Task: estimate the RPBE//PBE0-D3(BJ) result for the gas-phase reaction CH3C(CH3)C(CH3)CH3 → CH3C(CH2)C(CH3)CH3 + H (remark: not checked against measurements).
Answer: reaction enthalpy at 298 K 328.1 kJ/mol

Q: What does PBE0-D3(BJ) give for the gas-phase reaction B(OiPr)3 + H2O → B(OH)(OiPr)2 + iPrOH (remark: not checked against measurements)?
A: The reaction enthalpy at 298 K is 5.7 kJ/mol and the reaction entropy at 298 K and 1 bar is 44 J/(mol K).

Q: What does PBE0-D3(BJ) give for the gas-phase reaction SiH3Cl + NH3 → SiH2Cl(NH2) + H2?
A: The reaction enthalpy at 298 K is -50.4 kJ/mol and the reaction entropy at 298 K and 1 bar is -19 J/(mol K).

Task: estimate the r2SCAN-D4//PBE0-D3(BJ) result for the gas-phase reaction Ti(NHtBu)(OMe)3 → Ti(NH2)(OMe)3 + Me2C=CH2 (remark: not checked against measurements).
Answer: reaction enthalpy at 298 K 72.3 kJ/mol

Q: What does ωB97M-V//PBE0-D3(BJ) give for the gas-phase reaction SiH2Me2 → SiMe2 + H2?
A: The reaction enthalpy at 298 K is 229.7 kJ/mol, the Gibbs energy of reaction at 298 K and 1 bar is 189 kJ/mol, the Gibbs energy of reaction at 500 K and 1 bar is 162 kJ/mol and the Gibbs energy of reaction at 700 K and 1 bar is 134 kJ/mol.

Task: estimate the ωB97M-V//ωB97X-D3(BJ) result for the exchange reaction NiCl$_{2}$(g) + BH$_{3}$(g) → NiHCl(g) + BH$_{2}$Cl(g) (remark: not checked against measurements).
Answer: reaction enthalpy at 298 K 42.8 kJ/mol, Gibbs energy of reaction at 100 °C and 1 bar 31.1 kJ/mol, Gibbs energy of reaction at 200 °C and 1 bar 27.5 kJ/mol, Gibbs energy of reaction at 300 °C and 1 bar 23.9 kJ/mol and Gibbs energy of reaction at 400 °C and 1 bar 20.1 kJ/mol

Q: What does PBE0-D3(BJ)//ωB97X-D3(BJ) give for the reaction of BBr$_{3}$ with HCOOH to form BBr$_{2}$OCHO and HBr in the gas phase?
A: The reaction enthalpy at 298 K is -18.9 kJ/mol.

Task: estimate the r2SCAN-D4//ωB97X-D3(BJ) result for the gas-phase silylation Nb(CH3)3Cl2 + SiH4 → Nb(SiH3)(CH3)2Cl2 + CH4 (remark: not checked against measurements).
Answer: reaction enthalpy at 298 K -11.8 kJ/mol

Q: What does r2SCAN-D4//ωB97X-D3(BJ) give for the gas-phase reaction MoH2Cp2 + SiH3OH → MoH(OSiH3)Cp2 + H2 (second reactant: a molecular model of a lone silanol, in its smallest model; surface modeled: silica) (remark: not checked against measurements)?
A: The reaction enthalpy at 298 K is -5.1 kJ/mol.

Task: estimate the CCSD(T)//PBE0-D3(BJ) result for the gas-phase reaction Ge(iPr)Cl3 → GeHCl3 + propene (remark: not checked against measurements).
Answer: reaction enthalpy at 298 K 134.9 kJ/mol

Task: estimate the ωB97M-V//ωB97X-D3(BJ) result for the gas-phase ligand exchange Ir(acac)(cod) + AlH3 → IrH(cod) + AlH2(acac) (acac: acetylacetonate, cod: 1,5-cyclooctadiene) (remark: not checked against measurements).
Answer: reaction enthalpy at 298 K -61.6 kJ/mol, Gibbs energy of reaction at 100 °C and 1 bar -76.3 kJ/mol, Gibbs energy of reaction at 200 °C and 1 bar -80.8 kJ/mol, Gibbs energy of reaction at 300 °C and 1 bar -85.3 kJ/mol and Gibbs energy of reaction at 400 °C and 1 bar -90.0 kJ/mol

Task: estimate the PBE0-D3(BJ) result for the gas-phase reaction Ga(Me-amd)3 + H2O → Ga(OH)(Me-amd)2 + HMe-amd (Me-amd: N,N'-dimethylacetamidinato) (remark: not checked against measurements).
Answer: reaction enthalpy at 298 K 4.4 kJ/mol and reaction entropy at 298 K and 1 bar 33 J/(mol K)